Calculated properties

[GGA-PBE] ordered CoGe0.25Si0.75 [R3], +2.25% shear strain between [11-20] and [0001]: mean distance to the nearest neighbour = 2.330 Å, shortest distance from Co to its first shell of neighbours = 2.313 Å, longest distance from Co to its first shell of neighbours = 2.829 Å
[LDA] FePtPd3Ni3 [P-4m2]: net magnetic moment = 0.79 μB per atom
[AM05] zinc-blende FeN, +1.5% biaxial strain in the (001) plane: density of states within about 0.2 eV of the Fermi level = 0.696 states/eV per atom, mean Fermi velocity = 3.474 10⁵ m/s
[PET-OMat-S (machine-learned potential)] ScAl2N3 [P3m1], on the lattice of GaAl2N3 (remark: without LO-TO splitting): highest zone-center phonon frequency = 834 cm⁻¹
[WC] HfZrNbN3 [Imm2], +2.25% biaxial strain in the (100) plane: density of states within about 0.2 eV of the Fermi level = 0.371 states/eV per atom
[GGA-PBEsol] AgAu4Pd [P-6m2]: density = 16.33 g/cm³, mean distance to the nearest neighbour = 2.692 Å, lattice constant a = 4.615 Å, lattice constant c = 5.527 Å, mean distance from the Pd site to its 11 nearest neighbours = 2.864 Å
[GGA-PBEsol] PbHgZnS3 [P3m1] (remark: doubtful): mean electron effective mass = 0.16 electron masses
[PBE+D3(BJ)] Ag2Hg [P6/mmm], on the lattice of Ag2Bi: lowest optical phonon at the zone centre (negative if imaginary) = -48.80 cm⁻¹